MgCd3ZnS3Se2 (Cm) (Cm order with 42% unlike pairs) was studied in HISS (remark: doubtful: it includes the strain energy of another functional's geometry), where its ΔE relative to the Cm ordered structure (37% unlike pairs) equals -11.20 meV per atom.